Calculated properties

With RPBE//rev-vdW-DF2, we obtain for *SiH3CH3 → *SiH2CH3 + *H over W(110) (remark: not checked against measurements) a ΔE_rxn (species adsorbed separately) of -0.36 eV. Calculations on the reaction MoOF4 → MoOF3* + F* at a full inhibitor layer of butanethiol (bound by BuSH → C4H9S* + ½ H2; 5.9 per nm²), less one molecule per cell, on clean (110) surface of molybdenum (1.54 nm² supercell) with r²SCAN+rVV10 (remark: not checked against measurements; the inhibitors move aside, over an unknown barrier) yield a ΔEr for forming the adsorbed products from the non-interacting reactants of -2.94 eV. Calculations on the reaction [C2H3O2]* + Mo(NMe2)4 → NMe2* + [C2H3O2]Mo(NMe2)3 (Mo(NMe2)4 = tetrakis(dimethylamido)molybdenum) at a full inhibitor layer of acetic acid (bound by AcOH + OH* → C2H3O2* + H2O; 3.4 per nm²) on amorphous SiO2 with 4.1 OH per nm² (1.45 nm² cell) with r²SCAN+rVV10 (remark: not checked against measurements; one patch of a glass that a learned potential made; the slab has a lower form) yield a ΔEr for forming the adsorbed products from the non-interacting reactants of -0.87 eV and a net reaction energy with reactants and products at infinite separation of 0.03 eV. With rev-vdW-DF2//r²SCAN+rVV10, we obtain for the reaction MoOCl4 → MoOCl3* + Cl* (dissociative adsorption) on uncovered Ru(0001) surface (1.01 nm² surface cell) (remark: not checked against measurements) a best-site reaction energy, separated reactants to product (best of the sites found) of -5.06 eV.